Computed values

Task: estimate the B3LYP result for tetragonal TlBa$_7$W$_8$O$_{32}$ (I-4) (remark: the magnetic order is undecided).
Answer: largest atomic moment 0.30 μB and magnetisation 0.01 T

Q: What does DFT (r2SCAN) give for rhombohedral Nd$_2$Fe$_4$Rh$_{13}$ (R3m) (remark: 4f moments left out)?
A: The largest atomic moment is 3.43 μB, the magnetisation is 0.00 T, the size of the spin polarisation at Fermi level is 0.00 % and the lead of parallel spins over the best other order is -10 meV per magnetic atom.

Task: estimate the DFT (r2SCAN) result for orthorhombic LuPa$_2$O$_6$ (Immm) (remark: the magnetic order is undecided).
Answer: largest atomic moment 0.41 μB, magnetisation 0.10 T, size of the spin polarisation at Fermi level 99 % and lead of parallel spins over the best other order 5 meV per magnetic atom

Q: What does r²SCAN+rVV10 give for monoclinic Tl$_{16}$Hg$_7$MoTe$_{16}$ (Cm)?
A: The largest atomic moment is 2.52 μB, the magnetisation is 0.00 T and the lead of parallel spins over the best other order is -9 meV per magnetic atom.

Task: estimate the r²SCANh result for monoclinic La$_{11}$In$_8$Ga$_{12}$VO$_{48}$ (C2) (remark: the magnetic order is undecided).
Answer: largest atomic moment 1.63 μB and magnetisation 0.02 T

Task: estimate the DFT (r2SCAN) result for CrCoPt2 (P4/mmm).
Answer: largest atomic moment 3.17 μB, magnetisation 0.25 T, size of the spin polarisation at Fermi level 78 % and lead of parallel spins over the best other order -141 meV per magnetic atom

Task: estimate the hybrid DFT (HSE06) result for AgMnF4 (P21/c) (remark: the magnetic order is undecided).
Answer: largest atomic moment 3.28 μB and magnetisation 0.54 T

Q: What does DFT (r2SCAN) give for cubic Ca$_3$GeN (Pm-3m) (remark: the magnetic order is undecided)?
A: The largest atomic moment is 0.30 μB, the magnetisation is 0.06 T, the size of the spin polarisation at Fermi level is 44 % and the lead of parallel spins over the best other order is 2 meV per magnetic atom.